First-principles data

freestanding Hf₀.₅Zr₀.₅O₂ membrane with (1̄01) faces and 8 cation layers, derived from the monoclinic P21/c polymorph, Hf and Zr occupying alternate planes, relaxed in-plane cell vectors, as-cleaved areas used, adsorbate-free | r²SCAN+rVV10 (remark: not checked against measurements) | lower principal in-plane strain from the bulk's lattice (positive if tensile) -1.24 % | higher principal in-plane strain from the bulk's lattice (positive if tensile) 1.83 % | energy gained by relaxing the in-plane lattice 11.9 meV per cation
freestanding ZrO₂ membrane with (111) faces and 5 cation layers, derived from the monoclinic P21/c polymorph, lattice relaxed parallel to the surface, original as-cut areas, both faces bare | r²SCAN+rVV10 (remark: not checked against measurements) | lower principal in-plane strain from the bulk's lattice (positive if tensile) -2.54 % | higher principal in-plane strain from the bulk's lattice (positive if tensile) 0.32 % | energy gained by relaxing the in-plane lattice 18.8 meV per cation